Compound & Space group & System & Theory & Remark & Result \\
\hline
Ta$_3$B$_2$ & - & film with its surfaces parallel to the (101) planes, about 9 Å thick, with hafnium in place of the outermost tantalum & DFT-HSE06 & - & density of states within about 0.2 eV of the Fermi level 0.349 states/eV per atom \\
MnAl2Ge & Cmcm & - & DFT-HSE06 & - & density of states within about 0.2 eV of the Fermi level 0.272 states/eV per atom; spin polarisation near the Fermi level -11.19 %; largest spin moment on one atom 1.895 μB \\
cubic TaMn$_2$Ge & Fm$\bar{3}$m & (110) face, film 6.2 angstroms in thickness & DFT-r2SCAN & - & density of states within about 0.2 eV of the Fermi level 0.495 states/eV per atom; spin polarisation near the Fermi level -5.06 %; largest spin moment on one atom 3.663 μB \\
cubic Ti$_2$MoPd & Fm$\bar{3}$m & (110) face, film 11.0 angstroms in thickness & DFT-PBEsol & - & density of states within about 0.2 eV of the Fermi level 0.745 states/eV per atom \\
ZrTe2 & C2/m & (001) surface, 14.5 Å film & optB88-vdW & - & density of states within about 0.2 eV of the Fermi level 0.372 states/eV per atom \\
hexagonal EuHgPb & P6$_3$mc & (10$\bar{1}$0) face, film 12.9 angstroms in thickness & DFT-HSE06 & doubtful & density of states within about 0.2 eV of the Fermi level 0.301 states/eV per atom \\
orthorhombic NiCuAl & Cmcm & (001) face, film 3.8 angstroms in thickness & DFT-PBEsol & doubtful & density of states within about 0.2 eV of the Fermi level 0.558 states/eV per atom \\
YAu4 & C2/m & (001) surface, 9.4 Å film & DFT-PBEsol & - & density of states within about 0.2 eV of the Fermi level 0.366 states/eV per atom \\
Fe$_4$Ir & - & film with its surfaces parallel to the (110) planes, approx. thickness: 9 Å, orientation: {310} (parent cubic basis), substitution: Ru for outermost Fe & DFT-HSE06 & - & density of states within about 0.2 eV of the Fermi level 0.439 states/eV per atom; spin polarisation near the Fermi level -9.29 %; largest spin moment on one atom 3.406 μB \\
Fe$_2$Ge & - & film with its surfaces parallel to the (10$\bar{1}$0) planes, about 11 Å thick, with cobalt in place of the outermost iron & DFT-r2SCAN & - & density of states within about 0.2 eV of the Fermi level 0.603 states/eV per atom; spin polarisation near the Fermi level -48.07 %; largest spin moment on one atom 2.808 μB \\
tetragonal Cu$_2$PSe$_4$ & I$\bar{4}$2m & (101) face, film 9.7 angstroms in thickness & DFT-PBEsol & - & density of states within about 0.2 eV of the Fermi level 0.712 states/eV per atom \\
monoclinic Ba$_3$Zn$_4$Ge$_2$ & C2/m & (110) face, film 4.1 angstroms in thickness & r2SCAN+SOC & doubtful & density of states within about 0.2 eV of the Fermi level 0.361 states/eV per atom \\
trigonal CoAl$_5$ & P$\bar{3}$m1 & (10$\bar{1}$0) face, film 12.1 angstroms in thickness & DFT-HSE06 & - & density of states within about 0.2 eV of the Fermi level 0.309 states/eV per atom; spin polarisation near the Fermi level -8.25 %; largest spin moment on one atom 1.780 μB \\
monoclinic MnAu$_2$Ag$_6$ & C2/m & - & DFT-r2SCAN & - & density of states within about 0.2 eV of the Fermi level 0.299 states/eV per atom; spin polarisation near the Fermi level -14.54 %; largest spin moment on one atom 4.411 μB \\
hexagonal Sc$_6$ZnTe$_2$ & P$\bar{6}$2m & (10$\bar{1}$0) face, film 20.0 angstroms in thickness & DFT-HSE06 & - & density of states within about 0.2 eV of the Fermi level 0.684 states/eV per atom \\
tetragonal Zr$_2$Si & I4/mmm & (100) face, film 5.8 angstroms in thickness & DFT-r2SCAN & - & density of states within about 0.2 eV of the Fermi level 1.033 states/eV per atom \\
V2IrC & R3m & (11-20) surface, 5.6 Å film & HSEsol & - & density of states within about 0.2 eV of the Fermi level 0.572 states/eV per atom \\
hexagonal Mn$_4$GaC$_2$As & P$\bar{6}$m2 & (11$\bar{2}$0) face, film 5.8 angstroms in thickness & DFT-r2SCAN & - & density of states within about 0.2 eV of the Fermi level 0.466 states/eV per atom; spin polarisation near the Fermi level 1.02 %; largest spin moment on one atom 3.022 μB \\
orthorhombic SrMgGe$_3$ & Cmcm & (001) face, film 6.1 angstroms in thickness & DFT (LDA) & doubtful & density of states within about 0.2 eV of the Fermi level 0.448 states/eV per atom \\
tetragonal BaAu$_3$Si & I4mm & - & TM & - & density of states within about 0.2 eV of the Fermi level 0.420 states/eV per atom \\
LaAg$_4$Al$_2$ & - & film with its surfaces parallel to the (100) planes, thickness: approx. 10 Å, indexing: ordered cell, substitution: Li for outermost Ag & DFT-PBEsol & - & density of states within about 0.2 eV of the Fermi level 0.582 states/eV per atom \\
tetragonal Ag$_3$Cu$_2$ & P4mm & (110) face, film 6.1 angstroms in thickness & r2SCAN+D3(BJ)+SOC & doubtful & density of states within about 0.2 eV of the Fermi level 0.246 states/eV per atom \\
HfTaGe & P4/nmm & - & rev-vdW-DF2 & - & density of states within about 0.2 eV of the Fermi level 0.392 states/eV per atom \\
rhombohedral Ni$_3$Se$_2$ & - & (0001) face, film 9.5 angstroms in thickness & DFT-HSE06 & - & density of states within about 0.2 eV of the Fermi level 0.498 states/eV per atom \\